DFT results

Formula	Symmetry	Case	Method	Remark	Result
palladium (Pd)	Fm-3m	F interstitial at the 1/2⟨110⟩ edge dislocation, b = 1/2⟨110⟩, line direction ⟨112⟩, slip plane (111), defect spacing of 9.5 Å along the line	PBEsol	the same calculation in r2SCAN missed its lab check	defect–dislocation binding energy, positive for attraction 1.73 eV
monolayer MoSe$_{2}$ with an adsorbed Ir_3 cluster	-	most stable cluster geometry obtained, surface reaction not included	rev-vdW-DF2	the same calculation in r2SCAN+rVV10 missed its lab check	E/atom above the bulk metal 3.47 eV; binding energy per atom relative to free atoms (positive = bound) 4.24 eV
β-Si$_{3}$N$_{4}$(0001) with mixed OH/NH termination (6.0 and 6.0 groups per nm², respectively)	-	reaction O-H* + Hf(NEtMe)4 → O-Hf(NEtMe)3* + HNEtMe (Hf(NEtMe)4 = tetrakis(ethylmethylamido)hafnium), lateral cell area 1.50 nm², under 10 Pa of gas	transition-state theory on rev-vdW-DF2//r2SCAN+rVV10	this method missed its lab check on sticking probabilities; an upper limit; no saddle was found; the slab has a lower form	log10(r$_{net}$ / s⁻¹) per site at 150 °C, competing reactions neglected 4.1; log10(r$_{net}$ / s⁻¹) per site at 250 °C, competing reactions neglected 4.1; log10(r$_{net}$ / s⁻¹) per site at 350 °C, competing reactions neglected 4.0; log10(r$_{net}$ / s⁻¹) per site at 450 °C, competing reactions neglected 3.5
w-ZnO:Mg with Mg at 16.7% of cation sites	-	biaxially strained (-2%) (0001) film, single Zn$_{40}$Mg$_{8}$O$_{48}$ SQS, coherent polarization reversal through the layered hexagonal phase	PBEsol	not checked against measurements	transition-state energy for polarization switching, relative to the initial polar state 318.1 meV per formula unit; energy offset of the reversed-polarization state from the starting state, without dopant migration -0.1 meV per formula unit
the second transition state in the aqueous cleavage of the Si-H bond of Si(OSiH3)3-H (a cluster model of silicon's native oxide) by NH3	-	3 further explicit waters, etchant at 1 mol/L, associative path; at this point: Si-H breaks and 3 H transfers	ωB97M-V/SMD//B3LYP-D4	-	Wiberg index of the scissile Si–H bond to the leaving group 0.41; q$_{IAO}$(central Si) 1.68 e; leaving H atom charge (IAO) -0.26 e
contact between two (001) faces of C54-phase TiSi$_{2}$ with 6.8 interfacial nitrogen atoms per square nanometer	-	bottom → top, 0° between close-packed rows, axes a < b < c	LAK + Landauer transport	the same calculation in r2SCAN missed its lab check on sharp joins of pure metals; an idealized interface	RA product 3.02 fΩ m²; electron reflection coefficient R (mean) 61.9 %; areal Landauer conductance 0.2047 ×10¹⁵ S/m²
AlCl2I adsorbed on Al/Ni-terminated NiAl(110)	-	-	r2SCAN+rVV10//rev-vdW-DF2	the same calculation in rev-vdW-DF2 missed its lab check; a pose with a barely broken bond is lower; some starts fell apart, so it may be short-lived	ΔE$_{ads}$ (negative for stable adsorption) -1.98 eV; formation energy (reference phases: Al(s), HCl(g), HI(g), H$_{2}$(g)) -5.00 eV
amorphous Ta$_{2}$O$_{5}$ with 4.7×10¹⁴ OH/cm²	-	reaction HfCp(OMe)3 → Hf(C5H5)(OMe)2* + OMe* (HfCp(OMe)3 = (cyclopentadienyl)trimethoxohafnium), slab cell with a surface area of 1.27 nm²	HSE06-D3(BJ)//r2SCAN+rVV10	not checked against measurements; one patch of a glass that a learned potential made; the slab has a lower form	annealed-surface reaction energy, separated reactants to adsorbed products -2.30 eV
carbon (C)	Fd-3m	(111) slab, 18.5 Å thick slab, relaxed (1×1) surface, cleaved between atomic layers 1.54 Å apart	r2SCAN	may be a surface state	ionization energy from the highest occupied level 4.70 eV
the reaction Al(C2H5)3Cl* + Ti(N(CH3)2)2Cl* → Ti(N(CH3)2)2(C2H5)Cl* + Al(C2H5)2Cl* on Al-terminated γ-TiAl(110)	-	-	r2SCAN+rVV10//rev-vdW-DF2	this method puts whole depositions too far uphill; the slab's lower magnetic state isn't used	Δ$_{r}$E for separately adsorbed species -0.59 eV
gaseous Ir(CO)(CNMe)	-	name: carbonyl(methyl isocyanide)iridium	binary-encounter-Bethe (BEB) theory on Hartree-Fock orbitals with an ωB97M-V threshold	not checked against measurements; Hartree-Fock's electronic state may differ from DFT's	maximum total ionisation cross section by electron impact 15.3 Å²; position of the maximum in the electron ionisation cross-section 78 eV
unsupported (010) nanosheet comprising 8 cationic layers of orthorhombic Pca21-Hf$_{0.5}$Zr$_{0.5}$O$_{2}$	-	polar axis along c, alternating Hf and Zr planes, 2 H$_{2}$O adsorbed per 27 Å² surface cell on each side	one-shot HSE06 on r2SCAN+rVV10 orbitals and geometries	the same calculation in r2SCAN+rVV10 missed its lab check	surface energy σ (mean of both faces, relative to the crystal and free H2O at 0 K) 0.0 J/m²; adsorption energy per H$_{2}$O relative to the bare film (negative if favorable) -1.539 eV